Simulation summary

| crystal | symmetry | functional | average volume per atom [Å³ per atom] |
|---|---|---|---|
| Mg2Pd3Sb | C2/m, #12 | DFT (PBEsol) | 16.3 |
| Mg3Cd3SeTe5 | P3m1, #156 | r2SCAN+D4+SOC | 32.9 |
| Na2In2OSe3 | C2, #5 | MACE-MPA-0+D3(BJ) (machine-learned potential) | 24.4 |
| Y2O2ClI | P4mm, #99 | WC | 20.4 |